| Compound | Functional | Energy from the start [eV] |
|---|---|---|
| Si: silicon with 1 Au, 2 C and 2 H added, and 2 Si removed, structure b0564c | PBEsol | -0.08 |